Simulation summary

According to PBEsol, a Na(Ba) center (8-fold site) in Ba₃Sn₂O₇ (P2/m) (1 out of 6) (remark: doubtful: it relaxed to a cell whose proportions differ from the given one's by over 8%) has a calculated widest band gap in the vicinity of the Fermi level of 1.909 eV and a calculated HOMO-LUMO gap of 0.000 eV.

According to HSE06, a (101)-oriented BaGd₂PdO₅ surface (P4/mbm) (6.5 Å slab) has an electron affinity (EA) of 2.5 eV.